First-principles data

DFT (LDA) run on coherent, periodic (110) multilayer of perovskite-phase BaTiO3 and BaSnO3, 2 and 2 cation planes in turn, stress-free, space group Pma2, pseudocubic axes a ≤ b, single domain at 0 K and fixed strain (remark: the same calculation in r2SCAN+rVV10 missed its lab check; the cell is polar, so this may be a frozen ferroelectric's response) finished: directionally averaged static relative permittivity εr = 36.5, static k value (out of plane) = 32.8, a-axis static dielectric constant = 42.9, static permittivity in the b direction = 42.9, c-axis static κ = 23.5
DFT-r2SCAN run on Pca2₁ Hf0.25Zr0.75O2 with 6.25% Ca on cation sites, compensated by vacancies on 3.12% of O sites, stress-free, one SQS (Zr23Hf7Ca2O62), homogeneous switching, polar layers become spacers and spacers become polar (remark: the same calculation in r2SCAN+rVV10 missed its lab check; real films switch at far lower fields) finished: Ec,int from the path's maximum slope, forward direction = 7.0 MV/cm, Ec (intrinsic, max. path slope, backward) = 2.8 MV/cm
DFT-PBEsol run on zinc blende ZnO with Na on 16.7% of the cation sites and Y on 16.7% of the cation sites, stress-free, one quasi-random Zn32Na8Y8O48 cell (remark: not checked against measurements) finished: a = 4.715 Å
TASK on r2SCAN geometries run on α-Ga2O3 (R-3c) with a 3.12% Ge fraction on the Ga sublattice (1.3×10²¹ cm⁻³), periodic dopants in charge state q = 0, undoped lattice parameters from r2SCAN, w/o SOC (remark: the same calculation in HSE06 missed its lab check) finished: conductivity effective mass along c (pristine host, rigid-band model, same electron density) = 0.465 mₑ, optical effective mass perpendicular to the c axis (undoped host, rigid bands, same electron concentration) = 0.438 mₑ
TASK run on V_O near the SiO2/4H-SiC interface, polar (0001) and (000-1) faces, depth 2.6 Å in a-SiO2 from interface 1, on Si-face 4H-SiC (0001) (remark: one site in one model; a metastable level in HSE06; the carrier is trapped on other atoms nearby; the same calculation in HSE06 missed its lab check) finished: thermodynamic transition level ε(+2/+1) relative to the 4H-SiC valence band maximum = 0.70 eV
r2SCAN+rVV10 run on MoCl5(ads) on clean Cu(100), not dissociated, surface concentration 0.99E14 cm-2 finished: minimum Mo-Cu distance between adsorbate Mo and surface Cu = 2.74 Å, minimum Cl-Cu distance between adsorbate Cl and surface Cu = 2.28 Å, largest Δr(Mo–Cl) upon adsorption = 0.301 Å
DFT-PBEsol run on CaTiO3 perovskite with 2 Na on Ca sites and 1 oxygen vacancy per 8 f.u., lowest-energy config. found, stress = 0, SG P1, pseudocubic a ≤ b ≤ c (remark: the same calculation in PBEsol on the r2SCAN+rVV10 structure missed its lab check) finished: high-frequency dielectric constant along a = 5.89, high-frequency relative permittivity ε∞ in the b direction = 5.73, optical permittivity ε∞ along c = 5.61
rev-vdW-DF2 run on NH2NH on Rh(100) finished: adsorbate net charge from Bader charge analysis = -0.17 e, adsorption-induced work function shift Δφ for a surface area of 1.16 nm² per adsorbate = -0.89 eV, highest harmonic wavenumber of the adsorbate = 3336 cm⁻¹
DFT-r2SCAN run on Sn-doped GaSb (F-43m, 6.25% of Ga sites substituted, 1.1×10²¹ cm⁻³), neutral dopant repeated periodically, cell clamped at the dopant-free r2SCAN+rVV10 lattice, SO coupling ignored (remark: not checked against measurements) finished: electron–dopant scattering potential (rms matrix element × cell volume) for states 1.03 Å⁻¹ apart and 0.17 eV from the band edge = 48 eV Å³
CCSD(T)//ωB97X-D3(BJ) run on the gas-phase protolysis SiF4 + PH3 → PH2SiF3 + HF finished: enthalpy change from reactants to products at 298 K = 135.1 kJ mol⁻¹
DFT (LDA) run on wurtzite GaN co-doped with Be (8.33% of cation sites) and Hf (8.33% of cation sites), fully relaxed, single Ga40Be4Hf4N48 SQS (remark: not checked against measurements) finished: open-circuit longitudinal sound velocity along the c axis = 7.42 km s⁻¹
r2SCAN+rVV10 run on Sc-V co-doped m-HfO2 (P21/c), 6.25 cat% Sc and 6.25 cat% V, fully relaxed, single Hf28Sc2V2O64 SQS finished: effective coordination number (ECN) of Sc = 6.2, mean Sc bond length = 2.132 Å, effective coordination number (ECN) of Hf = 6.6, mean Hf bond length = 2.119 Å, effective coordination number (ECN) of V = 4.5, mean V bond length = 1.840 Å